First-principles data

| Compound | Space group | Theory | Bulk modulus [GPa] |
|---|---|---|---|
| Ti6CN5 | P-6m2 | GGA-PBEsol | 266 |
| Ti2VC | P63/mmc | GGA-PBEsol | 160 |
| Li₂InBS₄ | I-4 | GGA-PBEsol | 51 |
| Ga₂In₅P₇ | Imm2 | GGA-PBEsol | 70 |
| CdAlSbTe | R3m | PET-OMAD-S (machine-learned potential) | 44 |
| Ti₂MoPd | P4/mmm | MACE-MPA-0 (machine-learned potential) | 154 |
| In₂GaAl₂P₅ | I-4m2 | PET-MAD-S 1.6 (machine-learned potential) | 73 |
| LaYSe₄ | C2/m | HISS | 61 |
| NbW2CN2 | Cm | GGA-PBEsol | 385 |
| MgIn2GeN4 | I-42m | PET-OMAD-S (machine-learned potential) | 139 |
| MgCd₅S₄TeSe | Cm | SevenNet-0 (machine-learned potential) | 46 |
| TiSn₃Se₈ | P2/m | rVV10 | 37 |
| PtCu₂Al | Pmm2 | PET-OMat-S (machine-learned potential) | 156 |
| Si3C | P31m | r²SCAN | 140 |
| Nb₄Au | Fmmm | GGA-PBEsol | 188 |
| SrAgZn₂Al | Imm2 | GGA-PBEsol | 61 |
| WNb₂Al₉ | Fmmm | GGA-PBEsol | 140 |
| GaAl2P2Sb | Imm2 | LDA | 77 |
| TiCrRu₄Ir₂ | Cmmm | GGA-PBEsol | 311 |
| ScTiSi | P4/nmm | GGA-PBEsol | 109 |
| BaZn2Si | R-3m | GGA-PBEsol | 48 |
| MoIrNiZn | I-4m2 | SevenNet-l3i5 (machine-learned potential) | 202 |
| YIn₂Al | P4/mmm | HSE12s | 64 |
| SrAlGaGe2O8 | P3 | SevenNet-l3i5 (machine-learned potential) | 80 |